gaseous TaBr2, name: tantalum dibromide
functional: ωB97M-V//ωB97X-D3(BJ)
remark: a ground state's spin is unsure
change in the cation's energy on relaxing from the neutral's geometry: -0.39 eV
change in the anion's energy on relaxing from the neutral's geometry: -0.02 eV

h-ScRuSi, r2SCAN-optimized geometry
functional: r2SCAN + Boltzmann transport with a constant mean free path
remark: not checked against measurements
transverse orbital magnetoresistance Δρ/ρ (averaged over three axes, with field times mean free path at 100 T nm): 1.6 %
transverse orbital magnetoresistance Δρ/ρ (averaged over three axes, with field times mean free path at 1000 T nm): 53 %
longitudinal orbital magnetoresistance Δρ/ρ (averaged over three axes, with field times mean free path at 100 T nm): 0.96 %
longitudinal orbital magnetoresistance Δρ/ρ (averaged over three axes, with field times mean free path at 1000 T nm): 28 %

hydroxyl-covered monoclinic HfO$_2$(-111) with OH densities of 2.3 nm⁻² (terminal) and 2.3 nm⁻² (bridging), intact adsorbed ZrCl4, surface coverage 0.76 nm⁻²
functional: r2SCAN on r2SCAN+rVV10 geometries
remark: at best metastable, as a reacted form is lower; a bond of the surface opens
shift of the vacuum level by the adsorbate (relative to the adsorbate-free surface): 0.76 eV

amorphous In-Ga-Zn oxide (In:Ga:Zn = 4:2:3), O atom (neighbours Ga at 1.96 Å (which has 5 O), Ga at 2.10 Å (5 O), In at 2.22 Å (6 O)), defect-free, quenched sample 1
functional: HSE06 ΔSCF on r2SCAN geometries
remark: not checked against measurements; a learned potential made the glass
core-level O 1s binding-energy shift (relative to its element's mean in the defect-free film): -0.38 eV